DFT results

InGaZnO4 (amorphous, quench rate = 270 K/ps), Zn atom (bonded to 4 O at 1.89 to 2.11 Å) (the 3rd highest in coupling of 3 such), non-defective cell, melt-quench realization 8
functional: r2SCAN with semicore states
remark: such values missed their lab check; a learned potential made the glass
⁶⁷Zn quadrupole coupling constant (C_Q): -30.8 MHz